We ran r2SCAN+rVV10//rev-vdW-DF2 on the bond-breaking step CH3CH2I* → CH3CHI* + H* on chlorine-precovered molybdenum (110), 8.9 Cl nm⁻² (1.12 nm² cell) (remark: the same calculation in rev-vdW-DF2 missed its lab check on clean surfaces' barriers; the layer rearranges into a higher form than its reference, and a lower one may exist; the clean surface's value is doubtful; it binds differently on the clean surface) and found that its ΔEa,app (covered − clean), with gas-phase reference states is 2.71 eV.
We ran DD-r2SCAN on a Pd-for-Ti substitution (Pd_Ti) in tetragonal strontium titanate in I4/mcm (net spin 0 μB at charge 0 and 1 μB at charge -1) (remark: depends on the cell's size; may include a distortion of the host itself) and found that its (0/1-) charge transition level above the VBM is 2.41 eV and its (0/1-) charge transition level below the CBM is 1.34 eV.